DFT results

Si: silicon with 4 C added, structure e2f77c was studied in PBEsol, where its energy from the start equals 1.10 eV.